First-principles data

monoclinic Ba$_{2}$SnPbO$_{6}$ (C2/m), uniaxially strained by -2% along [100]
functional: DD-r2SCANH
theoretical band gap: 2.06 eV

BaLu3 (P4/mmm), on the lattice of BaLa3
functional: DFT-HSE06
theoretical band gap: 0.00 eV